Calculated properties

compound  system  method  remark  surface energy γ [J/m²]
B1 YN  (001) surface, 7.3 Å film  LAK  doubtful: it includes the strain energy of another functional's geometry  1.1